DFT results

We ran LAK on r2SCAN geometries on an In atom (bonded to 5 O; 2.68 Å from the defect) at interstitial H (charge +1; as a hydroxyl; nearest metals In at 2.7 Å, In at 2.7 Å, In at 2.8 Å, In at 2.9 Å and In at 3.0 Å) in amorphous In-Ga-O with In:Ga = 3:1 (remark: such values missed their lab check, which had only other elements; a learned potential made the glass; includes a lasting rearrangement of the glass) and found that its ¹¹⁵In C_Q is 181 MHz.